First-principles data

When AlAuTi in No. 194 (+0.75% biaxial strain in the (10-10) plane) is calculated with LDA+SOC, the density of states within about 0.2 eV of the Fermi level is 0.957 states/eV per atom.
We ran PBEsol on ordered Sr3Si0.75Ge0.25O in No. 6 (+3% uniaxial strain along [001]) and found that its hole mass (harmonic mean over directions) is 0.155 m_e, its energy relative to the unstrained cell is 4.701 meV/atom and its uniaxial stress, positive in tension is 1.969 GPa.
We ran LDA on Zr2HfCo2S8 in No. 12 (on the lattice of Mn2HfZr2S8) and found that its density of states within about 0.4 eV of the Fermi level is 0.680 states/eV per atom, its spin polarisation near the Fermi level is -16.13 % and its largest spin moment on one atom is 0.558 μB.
When Zr4P3O in No. 65 is calculated with PBEsol, the density of states within about 0.2 eV of the Fermi level is 0.516 states/eV per atom.
We ran HSE06 on AlInB8P6Sb4 in Pm (+2% uniaxial strain along [010]) and found that its computed band gap is 0.8 eV.
We ran r2SCAN on Nb3V3Ge2Si in No. 189 (spins ferromagnetic) and found that its density of states within about 0.4 eV of the Fermi level is 0.390 states/eV per atom, its spin polarisation near the Fermi level is -10.34 % and its largest spin moment on one atom is 1.423 μB.
When Mg2LuAu2Ga2 in R-3m is calculated with PET-OMat-S (machine-learned potential), the energy of formation is -0.5 eV/atom.
We ran LDA on NbVSe2Te2 in No. 187 and found that its density of states within about 0.2 eV of the Fermi level is 0.888 states/eV per atom, its spin polarisation near the Fermi level is 3.65 % and its largest spin moment on one atom is 0.622 μB.
When ordered Ba0.5Sr0.5Zr0.5Ti0.5O3 in No. 99 is calculated with SevenNet-0 (machine-learned potential), the volume is 14 Å³/atom.
When ordered Hf0.5Zr0.5B2 in No. 191 (-3% biaxial strain in the (10-10) plane) is calculated with HISS, the density of states within about 0.2 eV of the Fermi level is 0.084 states/eV per atom, the energy relative to the unstrained cell is 40.65 meV/atom and the mean in-plane stress, positive in tension is -22.95 GPa.
When Al3Ni in No. 47 (+1.6% biaxial strain in the (001) plane) is calculated with r2SCAN, the longest distance from Ni to its first shell of neighbours is 2.828 Å and the strain normal to the (001) plane is -1.923 %.
We ran rev-vdW-DF2 on Pt3SSe3Te2 in No. 8 (+2% biaxial strain in the (001) plane) and found that its density of states within about 0.2 eV of the Fermi level is 0.325 states/eV per atom, its energy relative to the unstrained cell is 8.646 meV/atom and its mean in-plane stress, positive in tension is 3.027 GPa.